Calculated properties

PET-OMAD-S (machine-learned potential) run on Rb4KNaAs2 in P-6m2, #187 (remark: without LO-TO splitting) finished: maximum zone-center phonon frequency (no LO-TO splitting) = 148 cm^-1
DFT (PBEsol) run on Na5NpO6 in C2/m, #12 (remark: without LO-TO splitting) finished: maximum zone-center phonon frequency (no LO-TO splitting) = 675 cm^-1